When C (P63/mmc) (graphitic structure, in shear on (0001) along [2-1-10], other stresses relaxed) is calculated with r²SCAN+rVV10, the shortest C–C bond length at peak stress among bonds present in the unstrained crystal is 1.42 Å and the length of the longest original C–C bond at the stress maximum is 1.42 Å.

We ran DFT (r2SCAN) on the WC(40-41) twin GB (WC prototype) (remark: a lower structure may exist) and found that its shortest C-C distance is 1.43 Å, its minimum C–W interatomic distance is 2.03 Å and its shortest W-W distance is 2.54 Å.

When V6C5 (P3112) is calculated with rev-vdW-DF2, the minimum C-C distance is 2.884 Å, the d_min(C-V) is 1.917 Å and the minimum V-V distance is 2.808 Å.

When the Σ11 (113)[1-10] symmetric tilt grain boundary in rock-salt TiC is calculated with DFT (r2SCAN), the minimum C-C distance is 1.40 Å, the closest C-Ti approach is 2.04 Å and the minimum Ti-Ti distance is 2.96 Å.

We ran rev-vdW-DF2 on rock-salt VC (Fm-3m) and found that its minimum C-C distance is 2.930 Å, its d_min(C-V) is 2.072 Å and its minimum V-V distance is 2.930 Å.

When the Σ9 (221)[1-10] symmetric tilt grain boundary in rock-salt TaC is calculated with DFT (r2SCAN), the minimum C-C distance is 1.44 Å, the closest C-Ta approach is 2.08 Å and the minimum Ta-Ta distance is 2.58 Å.

When cubic V8C7 (P4_332) is calculated with rev-vdW-DF2, the minimum C-C distance is 2.904 Å, the d_min(C-V) is 1.918 Å and the minimum V-V distance is 2.836 Å.